AgPt2Se3 (space group #164) by r²SCAN => density 9.75 g/cm3, energy above the lowest-energy combination of other phases -19 meV/atom, energy of cohesion 4.02 eV/atom
YZn2 (space group #227) by r²SCAN => density 6.45 g/cm3, energy above the lowest-energy combination of other phases 73 meV/atom, energy of cohesion 2.74 eV/atom, Fermi-level density of states 0.52 per eV per atom
Zr2TcCo (space group #225) by r²SCAN => density 8.25 g/cm3, energy above the lowest-energy combination of other phases -12 meV/atom, energy of cohesion 5.98 eV/atom, Fermi-level density of states 0.43 per eV per atom
Ca5CePd6 (space group Cmmm) by r²SCAN => density 6.18 g/cm3, energy above the lowest-energy combination of other phases 9 meV/atom, energy of cohesion 3.93 eV/atom, Fermi-level density of states 0.48 per eV per atom
CaMg28PdCr2O32 (space group #42) by HSE06 => density 3.89 g/cm3, energy above the lowest-energy combination of other phases 93 meV/atom
Er3Cu3Sb4 (space group #220) by r²SCAN => density 9.15 g/cm3, energy above the lowest-energy combination of other phases 3 meV/atom
Ta24Mo24C24F (space group #10), without spin polarization by r²SCAN => density 12.11 g/cm3, energy of cohesion 7.36 eV/atom, Fermi-level density of states 0.383 per eV per atom
chalcopyrite TlCuTe2 by r2SCAN+rVV10 => density 7.04 g/cm3, energy above the lowest-energy combination of other phases 44 meV/atom, energy of cohesion 3.01 eV/atom, Fermi-level density of states 0.05 per eV per atom
inverse perovskite Ca3SnO by r2SCAN+rVV10 => density 3.83 g/cm3, energy above the lowest-energy combination of other phases -68 meV/atom, energy of cohesion 4.44 eV/atom
SnSb4Se4 (space group #164) by optB88-vdW => density 5.88 g/cm3, energy above the lowest-energy combination of other phases 5 meV/atom, Fermi-level density of states 0.03 per eV per atom
C6H14O4N4S (space group C2/c) by r2SCAN+rVV10 => density 1.65 g/cm3, energy above the lowest-energy combination of other phases 143 meV/atom, energy of cohesion 4.33 eV/atom
CsMgScTe3 (space group Cmcm) by r2SCAN+rVV10 => density 4.63 g/cm3, energy above the lowest-energy combination of other phases 18 meV/atom, energy of cohesion 3.73 eV/atom